| Compound | System | Method | Remark | Principal ¹³C hyperfine coupling constant of smallest magnitude [MHz] | A(¹³C) principal value (second largest in magnitude) [MHz] | ¹³C hyperfine tensor eigenvalue with the largest absolute value [MHz] | Core-polarization contribution to the ¹³C isotropic hyperfine coupling constant [MHz] |
|---|---|---|---|---|---|---|---|
| cubic diamond (carbon) | Mg–vacancy pair (Mg_{C}–V_{C}), charge -1, spin 3/2, about C2h symmetry, nucleus: C with 3 C at 1.50 to 1.51 Å and 1 Mg at 2.06 Å, 2.77 Å from the atom with the most spin, mean of 2 alike | HSE06 | the ground state is unsure | 20.1 | 20.1 | 47.9 | -10.3 |
| 3C-silicon carbide | Mg substituting for Si (Mg_{Si}), 3C polytype, charge -1, spin 1/2, about C3v symmetry, nucleus: C with 3 Si at 1.82 to 1.83 Å and 1 Mg at 2.06 Å, 3.44 Å from the atom with the most spin, mean of 3 alike | HSE06 | - | 0.84 | 0.86 | 13.3 | -4.39 |